Computed values

| compound | space group | system | measured | functional | calculated band gap [eV] |
|---|---|---|---|---|---|
| hcp La | P63/mmc | -1.5% biaxial strain in the (10-10) plane | unstrained La (phase not stated): band gap 0 eV (a metal, no gap) | WC | 0.00 |
| zinc-blende CuCl | F-43m, cubic | - | band gap 3.31 eV | PBEsol0 | 2.36 |
| cubic ZnSe | - | - | band gap 2.6 eV (300 K) | GW (G0W0 from PBE) | 2.38 |
| BGaP2 | P-4m2, tetragonal | - | - | PBE | 0.35 |
| α-BeO | - | -0.5% (0001) biaxial strain | unstrained BeO (P63mc): band gap 10.5 eV | GW (G0W0 from PBEsol) | 10.51 |
| InGaO2 | R-3m, rhombohedral | - | - | mBJ | 0.00 |
| V2CN | P3m1, trigonal | keeping the Nb2CN lattice | - | optB88-vdW | 0.00 |
| NbC2 | P6/mmm | on the lattice of NbB2 | - | PBEsol | 0.00 |